Calculated properties

We ran WC on the (110) face of HfIn4Zr5 (P4/mmm) (8.8 Å film) (remark: doubtful: it includes the strain energy of another functional's geometry) and found that its surface energy is 1.51 J/m2.
We ran MACE-MPA-0 (machine-learned potential) on AgAl3Pt4Y2 (P-4m2) and found that its energy of formation is -0.97 eV/atom.
When Ag replacing Ni in CoNi4Pt4 (I4/mmm) (1 in 12) is calculated with PBEsol+DMFT, the largest lasting moment of a d shell in the paramagnet is 1.419 μB and the largest instantaneous moment of a d shell is 1.828 μB.
When Cd replacing Ta in SnTa3 (Pm-3n) (1 in 24) is calculated with HSE06, the substitution energy is 1.06 eV.
We ran r2SCAN+rVV10 on Fe4Mn3 (R3) (remark: doubtful: the cells may be in different spin or electronic states, so their differences needn't come from the stated change) and found that its density of states within about 0.4 eV of the Fermi level is 0.935 states/eV per atom, its spin polarisation near the Fermi level is 44.59 % and its largest spin moment on one atom is 2.554 μB.
When Sb substituting for S (site 2 of 2) in 3R-MoS2 (R3m) (1 in 32) is calculated with vdW-DF (remark: doubtful: it includes the strain energy of another functional's geometry), the substitution energy is 2.74 eV.
When the (10-10) face of Ag2CrO2 (P-3m1) (5.0 Å film) is calculated with HSE12s, the computed band gap is 0.00 eV.
When Mg replacing Sr in AgPdSr2 (P4/mmm) (1 in 16) is calculated with MACE-MPA-0 (machine-learned potential), the substitution energy is 0.39 eV.